Computed values

TASK gives orthorhombic RbAgH2Br4(010) (space group I222, orthorhombic) (4.0 Å film) a CBM depth below vacuum of 1.0 eV.